| Formula | Method | Remark | Static dielectric constant |
|---|---|---|---|
| non-crystalline Si₄₂Te₃₁Ge₂₇ | r²SCAN | a learned potential made the glass | 17.2 |
| amorphous Ta61Ti28Hf11 oxide | r²SCAN | a learned potential made the glass | 19.5 |
| amorphous Si58Mg37Zr5 oxide | r²SCAN | a learned potential made the glass | 6.63 |
| non-crystalline HfO₂-SiO₂-Nb₂O₅ (molar ratio 71:19.7:9.3) | r²SCAN | a learned potential made the glass | 16.2 |
| non-crystalline Se₄₀Ge₂₇Sb₂₀As₁₃ | r²SCAN | a learned potential made the glass | 19.5 |
| amorphous Al52Zn20Si18La10 oxide | r²SCAN | a learned potential made the glass | 10.4 |
| non-crystalline SnO₂-In₂O₃ (25.8 mol% In₂O₃, balance SnO₂) | r²SCAN | a learned potential made the glass | 14.7 |
| non-crystalline In₂O₃-doped SnO₂ (22 mol% In₂O₃) | r²SCAN | a learned potential made the glass | 14.8 |
| non-crystalline ZnO-Ga₂O₃-SnO₂ (molar ratio 53.8:25:21.2) | r²SCAN | a learned potential made the glass | 12.5 |
| non-crystalline Se₅₈Ge₃₂S₁₀ | r²SCAN | a learned potential made the glass | 7.78 |
| non-crystalline Al₂O₃-HfO₂ (molar ratio 42.9:57.1) | r²SCAN | a learned potential made the glass | 12.9 |
| amorphous Ga50Mg30Zn20 oxide | r²SCAN | a learned potential made the glass | 11.8 |